Computed values

[MACE-MPA-0 (machine-learned potential)] LuAu2AgGa2 (P-3m1): Hill shear modulus = 24.13 GPa, Hill Young's modulus EH = 66.23 GPa, c11 = 145.2 GPa, c12 = 84.19 GPa, c13 = 58.34 GPa, c33 = 105.8 GPa
[PET-OMat-S (machine-learned potential)] LaTiC (Pmmn): Hill shear modulus = 38.33 GPa, Hill Young's modulus EH = 91.93 GPa, Poisson's ratio (Hill) = 0.199, polycrystalline longitudinal elastic wave velocity vl = 4.424 km s⁻¹, transverse acoustic velocity vT in polycrystalline form = 2.712 km s⁻¹, Debye characteristic temperature from elastic data = 322.5 K
[PET-OMat-S (machine-learned potential)] CsBeCl3 (C2/m): Hill shear modulus = 3.97 GPa, Hill Young's modulus EH = 10.37 GPa, Poisson's ratio (Hill) = 0.305, polycrystalline longitudinal elastic wave velocity vl = 2.305 km s⁻¹, transverse acoustic velocity vT in polycrystalline form = 1.220 km s⁻¹, Debye characteristic temperature from elastic data = 129.4 K
[DFT (r2SCAN)] CsYIn2BrCl5 (P1): Hill shear modulus = 2.77 GPa, Hill Young's modulus EH = 7.07 GPa, highest zone-center phonon frequency of the computed cell = 254.5 cm-1, formation energy referenced to the R3 phases of CsYIn2Cl6 and CsYIn2Br6 = -10.91 meV atom⁻¹, Poisson's ratio (Hill) = 0.278, polycrystalline longitudinal elastic wave velocity vl = 1.665 km s⁻¹
[PET-OMAD-S (machine-learned potential)] CaZnGa2Al (I-4m2): Hill shear modulus = 37.52 GPa, Hill Young's modulus EH = 93.39 GPa, c11 = 102.0 GPa, c12 = 34.92 GPa, c13 = 37.35 GPa, c33 = 128.8 GPa
[DFT-PBEsol] double perovskite Sr2AlTaO6 (Fm-3m), at a pressure of 10 GPa: Hill shear modulus = 133.5 GPa, Hill Young's modulus EH = 334.9 GPa, c11 = 406.8 GPa, c12 = 137.3 GPa, c44 = 132.7 GPa
[BEEF-vdW] Ta3VPt4Al4 (P-43m): Hill shear modulus = 70.73 GPa, Hill Young's modulus EH = 185.5 GPa, highest zone-center phonon frequency of the computed cell = 316.0 cm-1, formation energy referenced to the F-43m phases of TaPtAl and VPtAl = 9.669 meV atom⁻¹, Poisson's ratio (Hill) = 0.311, polycrystalline longitudinal elastic wave velocity vl = 4.806 km s⁻¹
[PET-OMAD-S (machine-learned potential)] Ta2Nb2CN (P3m1): Hill shear modulus = 83.00 GPa, Hill Young's modulus EH = 222.0 GPa, c11 = 385.0 GPa, c12 = 122.4 GPa, c13 = 162.1 GPa, c33 = 382.9 GPa
[MACE-MPA-0 (machine-learned potential)] AgPbBr3 (Pm): Hill shear modulus = 3.58 GPa, Hill Young's modulus EH = 9.97 GPa, Poisson's ratio (Hill) = 0.394, polycrystalline longitudinal elastic wave velocity vl = 2.067 km s⁻¹, transverse acoustic velocity vT in polycrystalline form = 0.866 km s⁻¹, Debye characteristic temperature from elastic data = 86.25 K
[EAM (force field)] TiCu2 (P6/mmm): Hill shear modulus = 43.32 GPa, Hill Young's modulus EH = 114.0 GPa, c11 = 190.6 GPa, c12 = 78.91 GPa, c13 = 48.04 GPa, c33 = 200.4 GPa
[PET-MAD-S 1.6 (machine-learned potential)] MgZn2SSe2 (Cmc21): Hill shear modulus = 25.30 GPa, Hill Young's modulus EH = 66.58 GPa, Poisson's ratio (Hill) = 0.316, polycrystalline longitudinal elastic wave velocity vl = 4.732 km s⁻¹, transverse acoustic velocity vT in polycrystalline form = 2.457 km s⁻¹, Debye characteristic temperature from elastic data = 288.8 K
[PET-OMAD-S (machine-learned potential)] NaH (Fm-3m): Hill shear modulus = 18.23 GPa, Hill Young's modulus EH = 42.99 GPa, c11 = 45.46 GPa, c12 = 10.75 GPa, c44 = 18.84 GPa, Poisson's ratio (Hill) = 0.179
[PET-MAD-S 1.6 (machine-learned potential)] SnGe7Si4 (P3m1): Hill shear modulus = 41.40 GPa, Hill Young's modulus EH = 103.3 GPa, c11 = 126.0 GPa, c12 = 44.97 GPa, c13 = 29.42 GPa, c33 = 156.5 GPa
[DFT-PBEsol] Mg2BiSbO6 (R-3): Hill shear modulus = 69.11 GPa, Hill Young's modulus EH = 175.8 GPa, c11 = 246.0 GPa, c12 = 81.73 GPa, c13 = 75.61 GPa
[PET-OMAD-S+D3(BJ) (machine-learned potential)] LiTiRhSn (F-43m): Hill shear modulus = 62.24 GPa, Hill Young's modulus EH = 163.4 GPa, c11 = 194.2 GPa, c12 = 121.2 GPa, c44 = 88.97 GPa, Poisson's ratio (Hill) = 0.313
[PET-OMat-S (machine-learned potential)] Cs3LaIn2S6 (Cm): Hill shear modulus = 16.95 GPa, Hill Young's modulus EH = 44.12 GPa, Poisson's ratio (Hill) = 0.301, polycrystalline longitudinal elastic wave velocity vl = 3.642 km s⁻¹, transverse acoustic velocity vT in polycrystalline form = 1.942 km s⁻¹, Debye characteristic temperature from elastic data = 208.9 K